DFT results

GW (G0W0@PBE) gives HfSnS4 (space group P21/m) a calculated band gap of 0.56 eV.